Calculated properties

gaseous YH(OMe)2⁺, doublet, rearranged, cation of: hydridodimethoxoyttrium by ωB97X-D3(BJ) => shortest Y-H distance 2.981 Å, shortest Y-O distance 1.926 Å